SiO2 film on the Si(111) substrate, added F atom (bonded to 1 Si at 1.61 Å; 1.8 Å into the amorphous SiO2 from the interface) at a Si dangling bond (backed by two O and one Si) with added F (charge 0; 1.6 Å into the amorphous SiO2 from the interface) in a stack | HSE06 (remark: one small model of the interface) | intrinsic-atomic-orbital (IAO) charge of F (ground state) -0.54 e